Within PBE+D3(BJ), W_Mo in MoTaSe4 (space group P-6m2) (1-in-4 doping, with -0.75% equibiaxial strain parallel to (0001)) is found to have an electronic density of states near the Fermi level (within about 0.4 eV) of 0.371 states/eV per atom.
Mg_Si (q = 0) in chalcopyrite magnesium silicon arsenide (32-atom supercell) was studied in DFT-r2SCAN (remark: doubtful: the moment doesn't fit the electron count, so bands are partly filled on this k-mesh), where its total magnetic moment per cell equals 1.854 μ_B and its largest atomic spin magnetic moment equals 0.131 μ_B.
Within LAK, Fe2LaCeSi2 (space group P4mm) is found to have an electronic density of states near the Fermi level (within about 0.4 eV) of 0.986 states/eV per atom.
A (010)-oriented surface of W3VSi8 (space group Immm) (3.9 Å thin film) was studied in DFT-PBE, where its work function equals 4.46 eV.